DFT results

Within r²SCAN, Pd₃Bi (space group Pmma) (remark: metallic, and in good metals electrons carry most of the heat) is found to have a bulk modulus divided by modulus of rigidity of 4.56, a longitudinal wave speed cL of 3.75 km/s, a transverse sound velocity of 1.54 km/s, a Debye velocity of 1.75 km/s, a Debye temperature θD of 201 K and a minimal lattice thermal conductivity (k_min) of 0.57 W/m·K.

Within r²SCAN, CaSnWO₆ (space group P-31c) is found to have a bulk modulus divided by modulus of rigidity of 2.13, a longitudinal wave speed cL of 5.34 km/s, a transverse sound velocity of 2.87 km/s, a Debye velocity of 3.21 km/s, a Debye temperature θD of 402 K and a minimal lattice thermal conductivity (k_min) of 1.1 W/m·K.

Y₂Pd₃Si₂ (space group C2/m) was studied in r²SCAN (remark: metallic, and in good metals electrons carry most of the heat), where its bulk modulus divided by modulus of rigidity equals 2.38, its longitudinal wave speed cL equals 5.15 km/s, its transverse sound velocity equals 2.67 km/s, its Debye velocity equals 2.99 km/s, its Debye temperature θD equals 339 K and its minimal lattice thermal conductivity (k_min) equals 0.85 W/m·K.

Within r²SCAN, Au₅Sn₄Sb (space group R-3m) (remark: metallic, and in good metals electrons carry most of the heat) is found to have a bulk modulus divided by modulus of rigidity of 5.87, a longitudinal wave speed cL of 3.00 km/s, a transverse sound velocity of 1.12 km/s, a Debye velocity of 1.27 km/s, a Debye temperature θD of 133 K and a minimal lattice thermal conductivity (k_min) of 0.36 W/m·K.